Ti₃SiO₈ [Cmmm, no. 65] by DFT (PBEsol) => atomic volume 9.7 Å³/atom
B2 TaMo, under biaxial strain of +0.5% in the (111) plane by DFT (PBE) => a-axis lattice constant 3.234 Å, density 13.59 g/cm^3, mean nearest-neighbor separation 2.781 Å, d_min(Ta–first shell) 2.781 Å, longest Ta–neighbour distance in the first coordination sphere 2.808 Å, perpendicular strain ε_⊥ along the (111) normal -0.579 %